First-principles data

With HSE06, we obtain for Y4AuAl3 in P4/mmm a DOS within ~0.4 eV of E_F of 0.434 states/eV per atom.
Calculations on CMgNiRh2 in P4/mmm, tetragonal with MS-PBEl yield a DOS within ~0.4 eV of E_F of 0.409 states/eV per atom.
With HSE06+D3(BJ), we obtain for the neutral H_i defect in AuF12Sb2 in P-1, triclinic (30 atoms per supercell) (remark: doubtful: the average over energy may be far from the value at the Fermi level itself, and can even change the other way) a DOS within ~0.4 eV of E_F of 0.171 states/eV per atom.
With r²SCAN-L, we obtain for the neutral V_Pt defect (site 2 of 4) in AgPt9Ta2 in P4/mmm, tetragonal (24 atoms per supercell) a DOS within ~0.4 eV of E_F of 0.414 states/eV per atom.
With AM05, we obtain for the Cd_Ag defect (site 1 of 3) in Ag5Cu4 in R3, rhombohedral (1/20 substitution) a DOS within ~0.4 eV of E_F of 0.285 states/eV per atom.
With PBEsol, we obtain for Ag8Ni in I4/mmm, tetragonal a DOS within ~0.4 eV of E_F of 0.423 states/eV per atom.
Calculations on SrCo5P2 in Immm with PBEsol yield a DOS within ~0.4 eV of E_F of 1.166 states/eV per atom, a G_VRH of 92.16 GPa, a Hill-averaged Young's modulus of 232.4 GPa, a highest Γ-point phonon frequency of the simulation cell of 457.8 cm⁻¹, a ν (Hill average) of 0.261 and a polycrystalline longitudinal elastic wave velocity v_l of 6.266 km/s.
Calculations on the Hf_Zr defect in N3Ti2Zr in P-3m1, trigonal (1/8 substitution) with r²SCAN+rVV10 yield a DOS within ~0.4 eV of E_F of 0.378 states/eV per atom.